We ran r2SCAN with semicore states on a Ga atom (bonded to 4 O at 1.83 to 1.87 Å) in amorphous InGaZnO4 (cooled at 3 K/ps) (defect-free, quenched sample 2) (remark: such values missed their lab check; a learned potential made the glass) and found that its ⁷¹Ga quadrupolar coupling constant C_Q is 10.6 MHz.